r2SCAN+SOC run on monoclinic Pd5CuGa6 (C2/m, #12), neutral Cu-on-Pd antisite (Cu_Pd) (site 3 of 3), vs. pure elements, 36 atoms/cell (remark: doubtful: it includes the strain energy of another functional's geometry) finished: defect formation energy = 1.0 eV